Simulation summary

According to DFT (r2SCAN), monoclinic AgGaSeSO8 (space group Cm, No. 8) has an enthalpy of formation of -1.19 eV atom⁻¹.
According to DFT (PBEsol), Ca3Au6Si5Ge (space group Fmm2) has an enthalpy of formation of -0.53 eV atom⁻¹.
At the DFT (r2SCAN) level, rhombohedral Pd2AuSn4 (space group R-3m, No. 166) shows an enthalpy of formation of -0.34 eV atom⁻¹.
According to DFT (LDA), tetragonal SnPtO4 (space group I4_1md, No. 109) (remark: doubtful: it includes the strain energy of another functional's geometry) has an enthalpy of formation of -1.47 eV atom⁻¹.